DFT results

compound, theory, remark, reaction energy (each species adsorbed separately) [eV]
the reaction TiF* + H* → Ti* + HF* on Si/Ti-terminated Ti5Si3(0001), RPBE//rev-vdW-DF2, this method puts whole depositions too far uphill; the program warned about an electronic state, 2.88